First-principles data

Compound	Case	Method	Remark	Result
α-cristobalite SiO2(101) with 4.9 single silanols per nm²	surface O atom (bonded to H and Si, and to Sn of the adsorbate; donating an H bond to O; level with the adsorbate-free surface's top heavy atom) beside intact adsorbed SnCl4, coverage 0.61 per nm²	r2SCAN ΔSCF on r2SCAN+rVV10 geometries	its lab check passed, but had no case like this	O 1s BE (vs. E_vac of the adsorbate-free surface, one-point calibration to experiment) 539.00 eV; O 1s binding energy shift relative to the substrate peak 1.02 eV; O 1s CLS in the initial-state approximation, relative to the substrate peak 1.06 eV; relaxation contribution to the O 1s chemical shift with respect to the substrate peak -0.04 eV
amorphous HfO2 bearing 6.7 OH groups per square nanometer	surface O atom (bonded to 3 Hf; 3.9 Å below the adsorbate-free surface's top heavy atom) beside intact adsorbed ZrCp(NMe2)3, θ = 0.84 nm⁻²	r2SCAN ΔSCF on r2SCAN+rVV10 geometries	its lab check passed, but had no case like this; one small patch, and a learned potential made the glass; a bond of the surface opens	O 1s BE (vs. E_vac of the adsorbate-free surface, one-point calibration to experiment) 534.24 eV; O 1s binding energy shift relative to the substrate peak -0.11 eV; O 1s CLS in the initial-state approximation, relative to the substrate peak -0.16 eV; relaxation contribution to the O 1s chemical shift with respect to the substrate peak 0.05 eV
hydroxylated α-Al2O3(0001), with 15.3 bridging OH per nm²	surface O atom (bonded to H and 2 Al, and to Ti of the adsorbate; 0.1 Å above the adsorbate-free surface's top heavy atom; one of 2 alike) beside the adsorbed product of the step O-H* + Ti(OiPr)4 → O-Ti(OiPr)3* + iPrOH, coverage 0.73 per nm²	HSE06 ΔSCF on r2SCAN+rVV10 geometries	its lab check passed, but had no case like this; the product may have lower forms	O 1s BE (vs. E_vac of the adsorbate-free surface, one-point calibration to experiment) 536.01 eV; O 1s binding energy shift relative to the substrate peak 1.86 eV